Simulation summary

a-Al₂O₃ with a surface OH coverage of 7.2 per nm², reaction O-[C3H9Si]* + GaMe3 → O-GaMe2* + [C3H9Si]Me (GaMe3 = trimethylgallium) at a full inhibitor layer of (dimethylamino)trimethylsilane (bound by SiMe3(NMe2) + H* → SiC3H9* + C2H7N; 2.7 per nm²), less one molecule per cell,, simulation cell cross-section 1.11 nm²; HSE06-D3(BJ)//r²SCAN+rVV10 (remark: not checked against measurements; one patch of a glass that a learned potential made; the slab has a lower form); reaction energy (from the separated reactants to the adsorbed products) 0.00 eV; reaction energy (from the separated reactants to the separated products) 0.61 eV
reaction C6H6* → cyclo[CCHCHCHCHCH]* + H* on Si-terminated tetragonal MoSi2(112); rev-vdW-DF2 (remark: not checked against measurements); reaction energy (each species adsorbed separately) -0.31 eV
reaction Ta((CH3)3CN)(N(CH3)2)3(NH2)* → Ta((CH3)3CN)(HN(CH3)2)(N(CH3)2)2(NH)* on N-terminated ε-TaN(10-11); RPBE//rev-vdW-DF2 (remark: this method puts whole depositions too far uphill); reaction energy (each species adsorbed separately) -0.08 eV
reaction Rh(cyclo[CH2CH2CHCHCH2CHCHCH])(EtCp)* → Rh(EtCp)* + cyclo[CH2CH2CHCHCH2CHCHCH]* on Rh(211); rev-vdW-DF2 (remark: this method puts whole depositions too far uphill); reaction energy (each species adsorbed separately) -0.98 eV